Computed values

[B3LYP-D4/C-PCM with no outer waters] aqueous [Cu(CN)2(H2O)]⁻, T-shaped, singlet, ligand bound by 2 C; ligand, in any protonation state: cyanide: bond length between Cu and the ligand C atom = 1.909 Å, Cu–Ow bond distance = 2.441 Å